r2SCAN+rVV10 run on CH3 on p(2×2)-O/Ru(0001), 0.25 ML O in hcp hollows, intact molecule, surface coverage 0.99 nm^-2 finished: E_def(surface) = 0.12 eV, adsorbate deformation energy = 0.55 eV, adsorbate-surface interaction energy relative to the deformed fragments = -2.69 eV, nonlocal vdW term of the adsorption energy = -0.24 eV, ΔZPE_ads = 0.12 eV, largest harmonic wavenumber of the adsorbed species = 3052 cm^-1
RPBE//rev-vdW-DF2 run on N(CH3)2 group transfer from adsorbed Al(N(CH3)2)(CH3O) to the Al-terminated Al3Ta(110) surface leaving adsorbed Al(CH3O) finished: barrier height from the adsorbed reactant to the transition state = 1.10 eV
r2SCAN+rVV10 run on one Co atom on free-standing pristine monolayer 1H-MoSe2, where it lands (remark: this method missed its lab check) finished: vertical distance from the sheet midplane = 2.58 Å
PBE0-D3(BJ)/SMD//B3LYP-D4 run on aq. HO2⁻ oxidation of Si(SiH3)F2-SiH3 (Si-Si bond, Si cluster model), stepwise oxidative pathway, 1 M etchant, 3 added explicit waters (remark: this method missed its lab check) finished: Gibbs energy of the fourth transition state relative to the separated reactants (Si-O forms, Si-Si breaks, O-O breaks and H transfer, 25 °C) = -24.6 kJ/mol, relative Gibbs energy of the post-reaction complex (25 °C, separated reactants as zero) = -562.4 kJ/mol
optB88-vdW//rev-vdW-DF2 run on SiH adsorbate layer on the mixed Si–Ti termination of C54 TiSi2(131) (axis convention a < b < c), slab cell with a surface area of 1.11 nm² (remark: not checked against measurements) finished: average formation energy per adsorbate at a coverage of 0.9 nm⁻², relative to gas-phase SiH4 and H2 = -0.89 eV, average formation energy per adsorbate at a coverage of 2.7 nm⁻², relative to gas-phase SiH4 and H2 = -0.81 eV, average formation energy per adsorbate at a coverage of 5.4 nm⁻², relative to gas-phase SiH4 and H2 = -0.60 eV, average formation energy per adsorbate at a coverage of 8.1 nm⁻², relative to gas-phase SiH4 and H2 = -0.50 eV, average formation energy per adsorbate at a coverage of 13.6 nm⁻², relative to gas-phase SiH4 and H2 = -0.20 eV, average formation energy per adsorbate at a coverage of 16.3 nm⁻², relative to gas-phase SiH4 and H2 = 0.05 eV
HSE06 at r2SCAN's lattice run on m-O2Zr, complex of a Si substitutional on Zr and a Ti substitutional on Zr (Si_Zr–Ti_Zr), charge 0, C1 symmetry, local vibrational mode: the highest of 3, mainly a stretch of O-Si (remark: its lab check passed, but had no case like this; the structure may be metastable in r2SCAN) finished: wave number within the harmonic approximation = 925 cm^-1
PBEsol (partly with r2SCAN force constants) + T-matrix and Boltzmann transport run on zinc-blende InP (F-43m), O on P's site, neutral, 1 unpaired electron (remark: the same calculation in r2SCAN missed its lab check; leaves out scattering by the defect's spin or reorientation) finished: critical defect density nc for a 10% loss of lattice thermal conductivity (LTC) at 300 K = 1.9e+19 per cm³, critical defect density nc for a 50% loss of lattice thermal conductivity (LTC) at 300 K = 3.2e+20 per cm³
r2SCAN-D4/SMD//B3LYP-D4 run on neutral hydrolysis of the Si–H bond of SiGe in aqueous media (cluster model: Si(GeH3)3–H), 3 additional explicit water molecules, pure water, associative mechanism (remark: this method missed its lab check) finished: largest free energy barrier at 25 °C measured from the reactants or any preceding minimum = 119.6 kJ/mol, log10 of the reaction rate per bond in 1/s from the Eyring equation for pure water at 25 °C = -8.2